DFT results

We ran r²SCAN on Ca4Cu2Zn3 in C2/m, no. 12 and found that its avg. Bader vol. (Ca) is 17.8 Å^3, its avg. Bader vol. (Cu) is 24.9 Å^3 and its avg. Bader vol. (Zn) is 29.8 Å^3. When AuBr6Rb in P-1, no. 2 is calculated with r2SCAN+rVV10, the avg. Bader vol. (Rb) is 28.1 Å^3, the avg. Bader vol. (Au) is 22.4 Å^3 and the avg. Bader vol. (Br) is 34.8 Å^3.